We ran GGA-PBEsol on the (110) CaPd₂Sb surface (Pnma, orthorhombic) (d_slab = 7.8 Å) and found that its density of states within about 0.2 eV of the Fermi energy is 0.582 states/eV per atom.

We ran PBEsol+DMFT on Cl substituting for O in BaRu2O6 (P-31m) (5.56% Cl) and found that its maximum long-time d-shell magnetic moment in the paramagnetic phase is 1.070 Bohr magnetons and its highest instantaneous on-site magnetic moment of the d electrons is 1.954 Bohr magnetons.

We ran r²SCAN on the (100) surface of MgPd5Zn2 (I4/mmm) (8.2 Å film) and found that its surface formation energy is 1.50 J/m^2.

We ran r2SCAN+rVV10 on a neutral Ni vacancy in Pd3NiS4 (P42/m) (32-atom cell, from the pure elements) and found that its formation enthalpy is 2.69 eV.

We ran r²SCAN on filled β-Mn-type Mo₃Pd₂N and found that its calculated energy band gap is 0.00 eV.

When the (10-10) surface of Ag5Se (P-62m) (13.1 Å film) is calculated with HISS (remark: doubtful: it includes the strain energy of another functional's geometry), the surface formation energy is 0.50 J/m^2.

We ran HSE on ZrIrP (P6̄2m, hexagonal) and found that its calculated energy band gap is 0.00 eV.

We ran HSE on the (110) surface of Co2NiCu2 (I4mm) (5.2 Å film) (remark: doubtful: it includes the strain energy of another functional's geometry) and found that its surface formation energy is 1.47 J/m^2.